SevenNet-0 (machine-learned potential) run on CrNi3Tl2Se4 (P-4m2), +1% uniaxial strain along [001], other dimensions held (remark: doubtful: it relaxed to a cell whose proportions differ from the given one's by over 8%) finished: energy relative to the unstrained cell = 0.244 meV/atom, uniaxial stress, positive in tension = 0.369 GPa
MACE-MPA-0 (machine-learned potential) run on IrCo (R-3m), -2.4% [0001] uniaxial strain finished: energy relative to the unstrained cell = 10.18 meV/atom, uniaxial stress, positive in tension = -10.69 GPa
PET-OMAD-S (machine-learned potential) run on 27R-SiC, +1.5% [1-100] uniaxial strain finished: energy relative to the unstrained cell = 3.114 meV/atom, uniaxial stress, positive in tension = 6.477 GPa
PET-MAD-S 1.6 (machine-learned potential) run on AgAu3Cu2Sn2 (Pm), +1.5% biaxial strain parallel to (001) finished: energy relative to the unstrained cell = 1.899 meV/atom, mean in-plane stress, positive in tension = 1.040 GPa
MACE-MPA-0 (machine-learned potential) run on Fe3RhN (Pm-3m), +0.8% biaxial strain parallel to (111) finished: energy relative to the unstrained cell = 1.277 meV/atom, mean in-plane stress, positive in tension = 2.225 GPa
MACE-MPA-0+D3(BJ) (machine-learned potential) run on Mo2SSe2Te (P3m1), +1% biaxial strain parallel to (0001) finished: energy relative to the unstrained cell = 2.275 meV/atom, mean in-plane stress, positive in tension = 1.712 GPa
SevenNet-0 (machine-learned potential) run on rock-salt NbC (Fm-3m), -0.8% biaxial strain parallel to (001) finished: energy relative to the unstrained cell = 3.036 meV/atom, mean in-plane stress, positive in tension = -5.456 GPa
PBEsol run on MgS2 (R-3m), +1.5% shear strain between [0001] and [1-100] finished: energy relative to the unstrained cell = 0.351 meV/atom, shear stress = 0.365 GPa
LDA run on MgCd2HgTe4 (Pm), strained +1.12% in shear between [010] and [100] finished: energy relative to the unstrained cell = 0.209 meV/atom, shear stress = 0.179 GPa
SevenNet-0+D3(BJ) (machine-learned potential) run on WSSe (P-6m2), -2% biaxial strain parallel to (0001) finished: energy relative to the unstrained cell = 11.86 meV/atom, mean in-plane stress, positive in tension = -5.121 GPa
EAM (force field) run on TiW3 (C2/m), +2% strain along the [010] axis, no transverse cell relaxation finished: energy relative to the unstrained cell = 8.151 meV/atom, uniaxial stress, positive in tension = 7.873 GPa
PET-MAD-S 1.6 (machine-learned potential) run on ordered InTe0.5S0.5 (Fmmm), -1% biaxial strain parallel to (100) finished: energy relative to the unstrained cell = 0.655 meV/atom, mean in-plane stress, positive in tension = -0.366 GPa
MACE-MPA-0 (machine-learned potential) run on cubic TiS2 (Fd-3m), +1.5% biaxial strain in the (001) plane finished: energy relative to the unstrained cell = 1.511 meV/atom, mean in-plane stress, positive in tension = 0.800 GPa
MACE-MPA-0 (machine-learned potential) run on MnSiN2 (Pna21), strained +1.5% in shear between [100] and [001] finished: energy relative to the unstrained cell = 0.377 meV/atom, shear stress = 0.729 GPa
SevenNet-l3i5 (machine-learned potential) run on MgZnGe2O6 (R3), -2.4% [11-20] uniaxial strain finished: energy relative to the unstrained cell = 4.477 meV/atom, uniaxial stress, positive in tension = -5.778 GPa
SevenNet-0+D3(BJ) (machine-learned potential) run on LaNdO3 (P3m1), +1% biaxial strain parallel to (0001) finished: energy relative to the unstrained cell = 2.036 meV/atom, mean in-plane stress, positive in tension = 2.022 GPa